Q: What does transition-state theory on r2SCAN+rVV10 give for the reaction Ru(EtCp)2 → C14H17Ru* + H* (by C-H scission; Ru(EtCp)2 = bis(ethylcyclopentadienyl)ruthenium) at a full inhibitor layer of (dimethylamino)trimethylsilane (bound by SiMe3(NMe2) → SiC5H14N* + ½ H2; 2.0 per nm²), less one molecule per cell, on bare copper(100) (1.01 nm² cell, gas at 10 Pa) (remark: not checked against measurements; crowded by its periodic images; with estimated vibrations)?
A: The Arrhenius parameter Ea for the rate constant from the adsorbed state at 250 °C is 0.92 eV, the log10 of the frequency factor for reaction of the adsorbed molecule in s⁻¹ at 250 °C is 13.7 and the decadic logarithm of the rate coefficient in s⁻¹ for reaction out of the adsorbed state at 250 °C is 4.8.

Q: What does r2SCAN+rVV10 give for the reaction O-[C4H12NSi]* + MoCl5 → O-MoCl4* + [C4H12NSi]Cl at a full inhibitor layer of bis(dimethylamino)dimethylsilane (bound by SiMe2(NMe2)2 + H* → SiC4H12N* + C2H7N; 2.0 per nm²) on Mo native oxide, modeled as a-MoO3 with 4.1 OH/nm² (1.46 nm² cell) (remark: not checked against measurements; a structure isn't fully relaxed; one patch of a glass that a learned potential made)?
A: The Ea from the adsorbed state is 0.83 eV.

Task: estimate the transition-state theory on HSE06-D3(BJ)//r2SCAN+rVV10 result for the reaction Ge-H* + SiH3Cl → Ge-Cl* + SiH4 on (2×1)-reconstructed Si0.5Ge0.5(100) with each dimer atom capped by one H (1.22 nm² cell, gas at 10 Pa) (remark: r2SCAN+rVV10 missed its lab check on sticking probabilities; one random arrangement of the alloy).
Answer: log10 of the net rate per site in s⁻¹ at 150 °C, ignoring competing reactions -13.7, log10 of the net rate per site in s⁻¹ at 250 °C, ignoring competing reactions -10.9, log10 of the net rate per site in s⁻¹ at 350 °C, ignoring competing reactions -8.9 and log10 of the net rate per site in s⁻¹ at 450 °C, ignoring competing reactions -7.4

Q: What does transition-state theory on HSE06-D3(BJ)//r2SCAN+rVV10 give for the reaction Ru(cymene)(chd·H)* + H2 → Ru(chd·H)(H2)* + cymene (with further changes of bonds) on Si(100)-(2×1), with one H on each dimer atom, carrying the product of Si-H* + Ru(cymene)(chd) → Si-Ru(cymene)(chd·H)* (1.18 nm² cell, gas at 10 Pa) (remark: not checked against measurements; a lower path may exist; the precursor's own reaction is doubtful; with estimated vibrations)?
A: The decadic logarithm of the rate coefficient in s⁻¹ for reaction out of the adsorbed state at 250 °C is -0.7.